| Formula | System | Method | Remark | ε(+3/+1) − E_VBM (monoclinic HfO₂) [eV] | ε(+1/0) − E_VBM (monoclinic HfO₂) [eV] |
|---|---|---|---|---|---|
| an O vacancy with added NH near the interface of monoclinic HfO2(001) on amorphous SiO2 | 2.0 Å into the amorphous SiO2 from interface 1 | HSE06 | one site in one model; this method missed its lab check | 1.83 | 1.90 |